PET-OMAD-S (machine-learned potential) run on Hf2Sn2SeS (P4mm) finished: mean atomic volume = 20 Å³ per atom
MS-PBEl run on Rb2TeO2F4 (I4/m, tetragonal) finished: mean atomic volume = 22 Å³ per atom
GFN1-xTB (tight binding) run on Al4P3Sb (Amm2, orthorhombic) finished: mean atomic volume = 22 Å³ per atom
HSE06+D3 run on Sn3H12GaN (R3m, rhombohedral) finished: mean atomic volume = 15 Å³ per atom
r2SCAN+D3(BJ)-ATM run on AsSeBr (P21/m) finished: mean atomic volume = 27 Å³ per atom
BLYP run on BaSrAgBi (F-43m), at 2 GPa finished: mean atomic volume = 35 Å³ per atom
PBEsol+D3 run on ZnLiSO4F (C2/c, monoclinic) (remark: doubtful: it relaxed to a cell whose proportions differ from the given one's by over 8%) finished: mean atomic volume = 11 Å³ per atom
HSE06 run on Zn3Hg2MgTe6 (P3m1, trigonal) finished: mean atomic volume = 32 Å³ per atom